Q: What does r2SCAN with semicore states give for a Zn atom (bonded to 4 O at 1.91 to 2.06 Å) in amorphous In-Ga-Zn oxide (In:Ga:Zn = 1:1:2) (defect-free, quenched sample 4) (remark: such values missed their lab check; a learned potential made the glass)?
A: The zinc-67 quadrupolar coupling C_Q is 15.3 MHz.

Task: estimate the HSE06 on r2SCAN geometries result for a Zn atom (bonded to 4 O; 3.43 Å from the defect) at an O vacancy (charge 0; the missing O was bonded to 3 In and 1 Ga; nearest metals In at 1.8 Å, In at 2.0 Å, In at 2.2 Å, Ga at 2.4 Å and Ga at 3.3 Å) in InGaZnO4 (amorphous) (remark: such values missed their lab check; a learned potential made the glass).
Answer: zinc-67 quadrupolar coupling C_Q -22.3 MHz